We ran rSCAN on Cd3Al2GaSb3Te3 (space group Cm) (remark: doubtful: it includes the strain energy of another functional's geometry) and found that its energy of mixing from CdAlSbTe and CdGaSbTe in the R3m structure is 0.983 meV/atom.